1. tungsten nickel carbide (W4Ni2C) (Fd-3m): r2SCAN L* (CIELAB colour) 79, a* coordinate in CIELAB color space 0.00, b* coordinate in CIELAB colour space 4, chroma (C*_ab) 4
2. ScIrZn2 (Pmmn): r2SCAN plasma frequency 4.17 eV, square root of the mean-square Fermi velocity 4.79 ×10⁵ m/s, bulk resistivity × electron mean free path 15.2 ×10⁻¹⁶ Ω m², lowest free-carrier plasma energy 3.99 eV, maximum plasma frequency 4.29 eV, figure of merit ρλ along the optimal transport axis 14.3 ×10⁻¹⁶ Ω m²
3. germanium disulfide (GeS2) (I-42d): HSE06 calculated bandgap energy 3.7 eV [measured: GeS2 (amorphous): optical gap = 3.15 eV]
4. Ca-La-Y compound Ca2LaY (P4mm): r2SCAN (remark: metallic, and in good metals electrons carry most of the heat) electronic thermal conductivity at room temperature from the Wiedemann–Franz law (PBEsol) 7.1 W/mK, bulk/shear modulus ratio 1.63, longitudinal wave speed c_L 3.62 km/s, speed of sound (transverse waves) 2.10 km/s, mean sound velocity v_m 2.33 km/s, Debye temperature T_D 204 K, amorphous limit of the lattice thermal conductivity 0.38 W/mK
5. Ba-Ag-Sn compound BaAg2Sn2 (I4/mmm): r2SCAN electric field gradient (EFG) V_zz at barium nuclei 3.96 ×10²¹ V/m², Ba-site field-gradient asymmetry parameter 0.00, Ba quadrupolar coupling magnitude 22.6 MHz, position of the highest-frequency peak in the barium NQR spectrum 11.3 MHz, electric field gradient (EFG) V_zz at silver nuclei -1.20 ×10²¹ V/m², Ag-site field-gradient asymmetry parameter 0.00
6. calcium rhodium carbide (Ca2RhC2) (P-3m1): r2SCAN electric field gradient (EFG) V_zz at calcium nuclei 3.36 ×10²¹ V/m², Ca-site field-gradient asymmetry parameter 0.00, Ca quadrupolar coupling magnitude 3.32 MHz, position of the highest-frequency peak in the calcium NQR spectrum 0.711 MHz, electric field gradient (EFG) V_zz at rhodium nuclei -22.0 ×10²¹ V/m², Rh-site field-gradient asymmetry parameter 0.00
7. Sc-Zr-Ru-Ga compound ScZr2Ru4Ga (R-3m): r2SCAN formation enthalpy -0.6 eV/atom
8. lanthanum ruthenium germanide (La3Ru4Ge4) (I-43m): r2SCAN interband contribution to ε_2 at 0.5 eV 35, interband contribution to ε_2 at 0.75 eV 15, interband contribution to ε_2 at 1 eV 9.1, interband contribution to ε_2 at 1.25 eV 12, interband contribution to ε_2 at 1.5 eV 23, interband contribution to ε_2 at 2 eV 22